DFT results

According to r²SCAN, a GaN channel with an a-Hf0.8Zr0.2O2 dielectric (remark: a learned potential made the glass) has a density of the insulating layer of 8.292 g/cm^3 and an insulator ε∞ of 4.254. According to r²SCAN+rVV10 with HSE06 band edges, WSe2(0001) [P63/mmc] covered by ZrPtGe(001) [Pnma] (remark: this method failed a lab check: a barrier's change between two metals on one substrate) has a barrier height ΦBn of 0.45 eV and a barrier height ΦBp of 0.96 eV. At the r²SCAN level, ScCu2Ga on O-terminated diamond(111) shows an interface energy of -5.21 J m⁻². At the r²SCAN with HSE06 band edges level, crystalline TaWN2 on a-ZrO2, interfacial oxygen 7 nm⁻² (remark: a learned potential made the glass; doubtful) shows a barrier height ΦBp of 3.189 eV. At the r²SCAN+rVV10 with HSE06 band edges level, CuInSe2(110) [I-42d] covered by BeTe(110) [F-43m], lattice match 2 (remark: this method missed its lab check) shows a barrier height for holes going from BeTe to CuInSe2 of -0.22 eV and a barrier height for electrons going from CuInSe2 to BeTe of 1.42 eV. At the r²SCAN level, crystalline Au3W on amorphous Al2O3 with 2 O/nm² between them (remark: a learned potential made the glass) shows an electrode work function (WF) after interface cleavage of 5.422 eV and an unrelaxed work of separation of 1.677 J m⁻². According to HSE06+SOC, the Hg0.125Cd0.875S0.125Te0.875–Zn0.0625Cd0.9375Se0.125Te0.875 heterointerface, strained to CdTe (110) has a barrier height for electrons going from Hg0.125Cd0.875S0.125Te0.875 to Zn0.0625Cd0.9375Se0.125Te0.875 of 0.202 eV, a barrier height for holes going from Hg0.125Cd0.875S0.125Te0.875 to Zn0.0625Cd0.9375Se0.125Te0.875 of 0.056 eV, a calculated energy gap of Hg0.125Cd0.875S0.125Te0.875 of 0.851 eV and a calculated energy gap of Zn0.0625Cd0.9375Se0.125Te0.875 of 1.109 eV. At the r²SCAN+rVV10 level, a film of NbGe2(10-11) [P6222] on BeO(10-10) [P63mc] shows a shortest distance across the interface of 2.18 angstrom and an interface dipole Δ of 0.66 eV.